{"compound": "H2SO4-mediated In–P bond scission in the InP model cluster In(OH)2(H2O)-PH2 in water", "system": "3 further explicit waters, etchant at 1 mol/L, its parts already together, a path on which the metal first binds the new group", "method": "B3LYP-D4/C-PCM", "remark": "this method missed its lab check; the metal has fewer neighbors than in many solids, so may react far more easily than its film; the metal may hold too few waters; ωB97M-V's barriers on metals are below measured ones", "Gibbs free energy increase at 25 °C between the two points that define the ωB97M-V barrier [kJ mol⁻¹]": 86.2}
{"compound": "aqueous-phase hydrolysis of the In-P linkage by water in the In(OH)2(H2O)-PH2 cluster representing InP", "system": "no further explicit waters, etchant at 1 mol/L, hydrolysis", "method": "B3LYP-D4/C-PCM", "remark": "this method missed its lab check; a lower path may exist; the metal has fewer neighbors than in many solids, so may react far more easily than its film; the metal may hold too few waters; ωB97M-V's barriers on metals are below measured ones", "Gibbs free energy increase at 25 °C between the two points that define the ωB97M-V barrier [kJ mol⁻¹]": 141.6}
{"compound": "Ge(OSiH3)(SiH3)2-SiH3 + CH3C(O)OOH reaction in water (Ge–Si bond oxidation, cluster model of SiGe under native oxide)", "system": "3 further explicit waters, etchant at 1 mol/L, multistep oxidation", "method": "B3LYP-D4/C-PCM", "remark": "this method missed its lab check; ωB97M-V's barriers for Ge and SiGe are far above those from measured etch rates", "Gibbs free energy increase at 25 °C between the two points that define the ωB97M-V barrier [kJ mol⁻¹]": 72.6}
{"compound": "breaking of the Si–O bond in the SiO2 model compound Si(OH)2F-OSi(OH)3 by HF combined with HCl under aqueous conditions", "system": "3 further explicit waters, etchant at 1 mol/L, its parts already together, associative path", "method": "B3LYP-D4/C-PCM", "remark": "this method missed its lab check", "Gibbs free energy increase at 25 °C between the two points that define the ωB97M-V barrier [kJ mol⁻¹]": 28.5}